Calculated properties

Crystal; Case; Method; Remark; Long-range migration barrier from the deepest site (charge +2) [eV]
an O vacancy in amorphous InGaZnO4 (cooled at 3 K/ps); 168-atom sample no. 3; HISS; "a learned potential made the glass; not checked against measurements"; 1.61